According to MS2, Br1 Cs1 I1 K1 (R3m) has a formation energy of -1.8 eV per atom. At the DFT (PBEsol) level, Nb1 Ta1 Te2 (P6̄2m) shows an electronic DOS in a window of about ±0.4 eV centered on the Fermi energy of 0.699 states/eV per atom, a G_VRH of 68.00 GPa, a Hill-averaged Young's modulus of 175.1 GPa, a highest Γ-point phonon frequency of the simulation cell of 237.2 1/cm, an E_mix (ref. NbTe and TaTe, both P6̄m2) of -5.139 meV atom⁻¹ and a polycrystalline Poisson's ratio ν (Hill average) of 0.287. At the r2SCAN meta-GGA level, Mg5 Zn1 (P6̄2m) shows a formation energy of 0.0 eV per atom. According to DFT (PBEsol), Al4 Ga1 Sb5 (I4̄m2) has a volume of 29 A^3/atom.